Calculated properties

Q: What does r²SCAN+rVV10 give for tetragonal (P42/nmc) HfO2 with Ce on 9.38% of the cation sites (stress-free, one quasi-random Hf29Ce3O64 cell)?
A: The shortest edge length of the pseudo-cubic unit cell is 5.082 Å, the second-longest pseudocubic lattice parameter is 5.089 Å and the length of the longest pseudocubic cell edge is 5.195 Å.

Q: What does r²SCAN-D4//ωB97X-D3(BJ) give for the gas-phase dissociative electron attachment e⁻ + TaO2I → TaO2⁻ + I (remark: not checked against measurements)?
A: The thermochemical reaction threshold ΔE(0 K) is 1.28 eV.

Q: What does transition-state theory on HSE06-D3(BJ)//r²SCAN+rVV10 give for the reaction SiCl3* + H* → SiCl2* + HCl(g) (elimination from an adsorbed fragment; the group's Cl leaves with the other site's H, and its Si atom bonds to that site) at two bonded surface atoms (Ge-SiCl3 and Ge-H) on (110)-oriented Si with an otherwise H-saturated surface (slab area 1.25 nm² per cell) (remark: not checked against measurements; the saddle may be that of another motion)?
A: The log₁₀(k/s⁻¹) for barrier crossing at 400 °C is -4.9, the log₁₀(k/s⁻¹) for barrier crossing at 600 °C is -0.5, the log₁₀(k/s⁻¹) for barrier crossing at 800 °C is 2.3 and the log₁₀(k/s⁻¹) for barrier crossing at 1000 °C is 4.2.

Q: What does PBEsol ΔSCF on r²SCAN+rVV10 geometries give for a Hf atom (in C8H14HfNO; bonded to O, N and 5 C, and to O of the surface) of the adsorbed product of the step O-Hf(C5H5)(NMe2)2* + MeOH → O-Hf(C5H5)(NMe2)(OMe)* + HNMe2 (earlier: HfCp(NMe2)3 binds at O-H and loses NMe2 as HNMe2) on (101)-oriented α-cristobalite SiO₂ with a single-silanol surface concentration of 4.9 × 10¹⁴ cm⁻² (at a coverage of 0.61/nm²) (remark: its lab check passed, but had no case like this; its calibration, in a metal, may not carry over; the product may have lower forms; less sure for a transition metal in a compound)?
A: The Hf 4f7/2 binding energy (referenced to the vacuum level of the adsorbate-free surface, calibrated to one measured line) is 21.23 eV.

Q: What does r²SCAN give for the Ti(Al) defect in Al2 Ti1 (Cmmm) (Al at 4j, with b > a)?
A: The relaxation volume in a 216-site supercell is 3.8 Å^3, the minimum interatomic distance between the defect atom and Al is 2.73 Å and the QTAIM charge of the Ti defect atom is 0.65 e.

Task: estimate the r²SCAN+rVV10 result for SiCl₄ on fluorinated cubic bixbyite In₂O₃(111) at 10.1 F nm⁻² (coverage 0.56 per nm², reacted: split into SiFCl2 (with F from the surface, on In and O) and 2 × Cl (on In), 2 Si-Cl bonds opened) (remark: not checked against measurements; one of several forms of this termination; other products may be lower).
Answer: reactive adsorption energy from the gas (negative if exothermic) -2.25 eV

Task: estimate the ωB97M(2) with measured sublimation enthalpies and rev-vdW-DF2's formation energy of the solid result for the reaction 2 Ni(Me-amd)2(g) + SiH2Cl2(g) → Ni2Si(s) + 3 HMe-amd(g) + CH3NCCH2(g) + HCN(g) + 2 HCl(g) (HMe-amd: N,N'-dimethylacetamidine, Me-amd: N,N'-dimethylacetamidinate) (remark: the same calculation in ωB97M-V missed its lab check).
Answer: change in enthalpy on reaction, ΔH, at 298 K 1.84 eV

Task: estimate the r²SCAN+rVV10 result for the band of the bend of GeH bonded to three Ge (2 modes per cell) at the reacting site before the step I* + H* → HI(g) (at facing atoms of two dimer rows (Ge-I and Ge-H)) on (2×1)-reconstructed Ge(001) with all other surface sites left bare (supercell cross-section 2.6 nm²).
Answer: lower end of the band's harmonic frequency range 516 cm⁻¹ and position of the band's highest-lying mode in the harmonic approximation 549 cm⁻¹

Q: What does PBEsol on r²SCAN geometries give for gold impurity atoms dissolved in Al1 Ni1 (Pm3̄m) (element-rich limits at μi = μi(pure element) or where a vacancy formation energy reaches zero, other compounds neglected) (remark: the same calculation in r2SCAN missed its lab check)?
A: The equilibrium activation energy Q for diffusion via Al vacancies in the Ni-rich limit, measured from its lowest-energy site is 3.23 eV and the activation energy for Al-vacancy-mediated diffusion at equilibrium under Al-rich conditions, referenced to the most stable site is 5.48 eV.

Q: What does HSE06 on r²SCAN geometries give for a Zn atom (bonded to 4 O at 1.89 to 2.03 Å) in a-InGaZnO₄ (cooling rate 270 K/ps) (quenched, defect-free, sample ID 6) (remark: such values missed their lab check; a learned potential made the glass)?
A: The ⁶⁷Zn quadrupolar coupling constant C_Q is -20.8 MHz.

Task: estimate the r²SCAN result for C on O's site next to C on O's site in monoclinic ZrO2 (P21/c) (charge 0, at a 4-fold site of O and a 3-fold site of O, C1 symmetry, atom: the other of the defect's two C, with 1 C and 3 Zr as neighbours).
Answer: largest principal self-force constant with all other atoms frozen 45.0 eV/Å², self-force constant along the middle principal axis with the rest of the lattice frozen 22.7 eV/Å² and smallest eigenvalue of the on-site force-constant matrix with all other atoms held fixed 6.12 eV/Å²

Q: What does PBEsol give for the band of the rock of BH2 bonded to Ge and Si (mixed with the twist of BH2 bonded to Ge and Si; one mode per cell) at the reacting site after the step B2H6(g) → BH3* + BH3(g) (at the two atoms of one dimer (bare Si and bare Ge)) on otherwise H-covered Si(001)-2×1 (2.4 nm² cell) (remark: not checked against measurements; the product may have lower forms; rough, from few k-points)?
A: The in-plane IR intensity per cell (x + y) is 180 km/mol.